HSE06 run on 4H-silicon carbide, O_C–H_i center, in its lowest form at each charge (remark: the pair may not be bound; not checked against measurements) finished: relaxation volume (charge +3, Fermi level at the valence band top) = 1.2 Å³, relaxation volume (charge +3, Fermi level at the conduction band bottom) = 2.2 Å³, slope of the formation energy with tensile biaxial strain in the (001) plane (charge +3, Fermi level at the valence band top) = -122 meV/%, slope of the formation energy with tensile strain under uniaxial stress along [100] (charge +3, Fermi level at the valence band top, minimum over orientations) = -77 meV/%, slope of the formation energy with tensile strain under uniaxial stress along [100] (charge +3, Fermi level at the valence band top, maximum over orientations) = -27 meV/%
r2SCAN run on amorphous In-Ga-Zn oxide (In:Ga:Zn = 3:1:2), O atom (of a hydroxyl; neighbours Zn at 2.00 Å (which has 4 O), In at 2.10 Å (5 O), Zn at 2.47 Å (4 O); H at 0.978 Å; 0.98 Å from the defect) at interstitial H (charge -1; as a hydroxyl; nearest metals In at 2.4 Å, In at 2.5 Å, Ga at 2.6 Å, Zn at 2.7 Å and Zn at 2.8 Å) (remark: such values missed their lab check; a learned potential made the glass; metals trap two of the electrons, and in HSE06 such forms are almost never as stable as charge +1) finished: quadrupole coupling C_Q of ¹⁷O = -5.22 MHz, field-gradient asymmetry η = 0.87